monoclinic (P21/c) ZrO2 with Y on 9.38% of the cation sites and V on 9.38% of the cation sites, stress-free, one quasi-random Zr26Y3V3O64 cell; r2SCAN+rVV10 (remark: not checked against measurements); Hill bulk modulus: 188 GPa; Hill shear modulus: 75 GPa
P42/nmc Hf<sub>0.5</sub>Zr<sub>0.5</sub>O<sub>2</sub> containing 6.25 cation% La, 3.12 cation% Ce and compensating vacancies on 1.56% of O sites, stress-free, one quasi-random Zr15Hf14La2CeO63 cell; r2SCAN+rVV10 (remark: not checked against measurements); Hill bulk modulus: 198 GPa; Hill shear modulus: 67 GPa
polar orthorhombic (Pca21) Hf0.5Zr0.5O2 with Al on 12.5% of the cation sites and W on 6.25% of the cation sites, stress-free, one quasi-random Hf13Zr13Al4W2O64 cell; r2SCAN+rVV10 (remark: not checked against measurements; uncertain, as one strain is very soft); Hill bulk modulus: 146 GPa; Hill shear modulus: 78 GPa
Nb/N co-substituted polar orthorhombic ZrO<sub>2</sub>, Nb at 6.25% of the cation sublattice and N at 3.12% of the anion sublattice, stress-free, one quasi-random Zr30Nb2O62N2 cell; LDA (remark: not checked against measurements); Hill bulk modulus: 224 GPa; Hill shear modulus: 110 GPa
O-deficient, Be-doped monoclinic HfO<sub>2</sub> (P21/c), 6.25% of cation sites holding Be and 3.12% of O sites empty for charge neutrality, stress-free, one quasi-random Hf30Be2O62 cell; r2SCAN+rVV10 (remark: not checked against measurements); Hill bulk modulus: 200 GPa; Hill shear modulus: 94 GPa
tetragonal (P42/nmc) HfO2 with La on 12.5% of the cation sites and compensating vacancies on 3.12% of the O sites, with the dopants clustered on neighbouring sites, stress-free, Hf28La4O62 cell; r2SCAN+rVV10 (remark: not checked against measurements; the tetragonal cell is distorted, and is tetragonal only on average); Hill bulk modulus: 218 GPa; Hill shear modulus: 83 GPa
monoclinic Hf<sub>0.5</sub>Zr<sub>0.5</sub>O<sub>2</sub> (P21/c) with uncompensated O vacancies on 4.69% of O sites, stress-free, one quasi-random Hf16Zr16O61 cell; r2SCAN+rVV10 (remark: not checked against measurements); Hill bulk modulus: 161 GPa; Hill shear modulus: 95 GPa
polar orthorhombic (Pca2_1) HfO<sub>2</sub>, Al on 12.5% of cation sites, Ce on 6.25% of cation sites, compensating O vacancies on 3.12% of O sites, stress-free, one quasi-random Hf26Al4Ce2O62 cell; LDA (remark: not checked against measurements; uncertain, as one strain is very soft); Hill bulk modulus: 203 GPa; Hill shear modulus: 83 GPa
polar orthorhombic (Pca21) HfO2 with Si on 12.5% of the cation sites, with the dopants filling adjacent cation planes in turn, normal to the polar phase's a axis, stress-free, Hf28Si4O64 cell; PBEsol (remark: not checked against measurements); Hill bulk modulus: 209 GPa; Hill shear modulus: 100 GPa
tetragonal (P42/nmc) ZrO2 with Sr on 6.25% of the cation sites and compensating vacancies on 3.12% of the O sites, stress-free, one quasi-random Zr30Sr2O62 cell; r2SCAN+rVV10 (remark: not checked against measurements); Hill bulk modulus: 190 GPa; Hill shear modulus: 68 GPa
polar orthorhombic (Pca2_1) HfO<sub>2</sub>, Al on 6.25% of cation sites, Sc on 6.25% of cation sites, compensating O vacancies on 3.12% of O sites, stress-free, one quasi-random Hf28Al2Sc2O62 cell; PBEsol (remark: not checked against measurements; uncertain, as one strain is very soft); Hill bulk modulus: 179 GPa; Hill shear modulus: 66 GPa
P21/c-phase HfO<sub>2</sub> with 12.5% of cation sites Al, 6.25% of cation sites Si and 3.12% of O sites vacant to compensate charge, stress-free, one quasi-random Hf26Al4Si2O62 cell; r2SCAN+rVV10 (remark: not checked against measurements); Hill bulk modulus: 191 GPa; Hill shear modulus: 82 GPa